## monoclinic TaNb$_{2}$Se$_{5}$ (P2$_{1}$/m, monoclinic)
r²SCAN+rVV10 results
D$_{calc}$: 7.43 g/cm3
energy relative to competing phases: -4 meV per atom
N(E$_{F}$): 0.35 per eV per atom

## orthorhombic NiSiN$_{2}$ (Pna2$_{1}$, orthorhombic)
DFT (r2SCAN) results
D$_{calc}$: 4.75 g/cm3
cohesive energy E$_{c}$: 5.36 eV per atom

## triclinic Ca$_{2}$SnSiTe$_{6}$ (P$\bar{1}$, triclinic)
DFT (r2SCAN) results
D$_{calc}$: 4.82 g/cm3
energy relative to competing phases: 54 meV per atom
cohesive energy E$_{c}$: 3.38 eV per atom
N(E$_{F}$): 0.14 per eV per atom

## half-Heusler TaIrSn
DFT (r2SCAN) results
D$_{calc}$: 13.75 g/cm3
cohesive energy E$_{c}$: 6.73 eV per atom

## rhombohedral NiNbF$_{8}$ (R3, rhombohedral)
r²SCAN+U+rVV10 results
D$_{calc}$: 4.05 g/cm3
energy relative to competing phases: 35 meV per atom
N(E$_{F}$): 0.33 per eV per atom

## Sr4Ca4Ti3Ge5O24 (P1)
DFT (r2SCAN) results
D$_{calc}$: 5.27 g/cm3
energy relative to competing phases: 43 meV per atom
cohesive energy E$_{c}$: 5.74 eV per atom

## monoclinic InSbO$_{4}$ (P2$_{1}$/c, monoclinic)
r²SCAN+rVV10 results
D$_{calc}$: 6.86 g/cm3
cohesive energy E$_{c}$: 4.60 eV per atom
experiment: InSbO4 (monoclinic): density 6.89 g/cm³

## tetragonal Cs$_{3}$MnBr$_{5}$ (I4/mcm, tetragonal)
r²SCAN+U+rVV10 results
D$_{calc}$: 4.10 g/cm3
energy relative to competing phases: 13 meV per atom
experiment: density 3.95 g/cm³ (Cs3CoCl5 type, X-ray density, X-ray powder diffraction)

## ZnPdScF7 (P21/c)
DFT (r2SCAN) results
D$_{calc}$: 4.50 g/cm3
energy relative to competing phases: 32 meV per atom
cohesive energy E$_{c}$: 4.45 eV per atom

## triclinic NiHf$_{2}$O$_{5}$ (P$\bar{1}$, triclinic)
r²SCAN+U results
D$_{calc}$: 9.37 g/cm3
energy relative to competing phases: 49 meV per atom

## monoclinic ZrSe$_{4}$ (P2$_{1}$/m, monoclinic)
r²SCAN+rVV10 results
D$_{calc}$: 5.34 g/cm3
energy relative to competing phases: 31 meV per atom
cohesive energy E$_{c}$: 4.32 eV per atom

## orthorhombic Mg$_{2}$NbN$_{3}$ (Cmc2$_{1}$, orthorhombic)
DFT (r2SCAN) results
D$_{calc}$: 3.86 g/cm3
energy relative to competing phases: 44 meV per atom
cohesive energy E$_{c}$: 5.23 eV per atom

## tetragonal Pt$_{4}$Si (I4/mmm, tetragonal)
DFT (r2SCAN) results
D$_{calc}$: 17.44 g/cm3
energy relative to competing phases: 6 meV per atom
cohesive energy E$_{c}$: 5.96 eV per atom
N(E$_{F}$): 0.42 per eV per atom

## monoclinic Ti$_{2}$WO$_{6}$ (P2/m, monoclinic)
r²SCAN+U results
D$_{calc}$: 6.39 g/cm3
energy relative to competing phases: 15 meV per atom

## Sr2YF7 (Cm)
DFT (r2SCAN) results
D$_{calc}$: 4.75 g/cm3
energy relative to competing phases: -4 meV per atom
cohesive energy E$_{c}$: 5.75 eV per atom

## monoclinic Y$_{2}$Ti$_{3}$B$_{2}$ (Cm, monoclinic)
DFT (r2SCAN) results
D$_{calc}$: 4.52 g/cm3
energy relative to competing phases: 71 meV per atom
cohesive energy E$_{c}$: 5.39 eV per atom
N(E$_{F}$): 0.67 per eV per atom

## GaZrSbSe5 (C2/m), no spin
r²SCAN+rVV10 results
D$_{calc}$: 5.40 g/cm3
cohesive energy E$_{c}$: 3.94 eV per atom

## rhombohedral NiMn$_{2}$WO$_{6}$ (R3, rhombohedral)
r²SCAN+U results
D$_{calc}$: 6.67 g/cm3
energy relative to competing phases: 40 meV per atom

## tetragonal Ti$_{5}$N$_{4}$ (I4/m, tetragonal)
DFT (r2SCAN) results
D$_{calc}$: 5.19 g/cm3
energy relative to competing phases: 13 meV per atom
cohesive energy E$_{c}$: 6.54 eV per atom
N(E$_{F}$): 0.47 per eV per atom

## tetragonal Ce$_{2}$YH$_{6}$ (I4/mmm, tetragonal)
DFT (r2SCAN) results
D$_{calc}$: 5.19 g/cm3
energy relative to competing phases: 5 meV per atom
cohesive energy E$_{c}$: 3.61 eV per atom
N(E$_{F}$): 0.35 per eV per atom

## tetragonal V$_{14}$Mn$_{11}$C$_{10}$ (I4/m, tetragonal)
DFT (r2SCAN) results
D$_{calc}$: 6.19 g/cm3
energy relative to competing phases: 56 meV per atom
cohesive energy E$_{c}$: 5.45 eV per atom
N(E$_{F}$): 0.46 per eV per atom

## cubic CaY$_{2}$O$_{4}$ (Fd$\bar{3}$m, cubic)
DFT (r2SCAN) results
D$_{calc}$: 4.23 g/cm3
energy relative to competing phases: 57 meV per atom
cohesive energy E$_{c}$: 6.73 eV per atom

## VCo2Pt (Pmmn)
DFT (r2SCAN) results
D$_{calc}$: 12.15 g/cm3
energy relative to competing phases: 143 meV per atom
cohesive energy E$_{c}$: 5.15 eV per atom
N(E$_{F}$): 0.79 per eV per atom

## V2MoSe6 (P3m1)
r²SCAN+rVV10 results
D$_{calc}$: 6.03 g/cm3
energy relative to competing phases: 4 meV per atom
cohesive energy E$_{c}$: 4.38 eV per atom